Compound	Symmetry	Case	Theory	Nearest-neighbour K–S distance, charge state -1 [angstrom]	off-center distance of the K dopant, charge state -1 [angstrom]
Ge4SeS3	#2	Ge-site K (KGe), an ordered alloy, on the 2i site with 3 S neighbours at a mean 2.44 Å	DFT-HSE06	2.97	0.46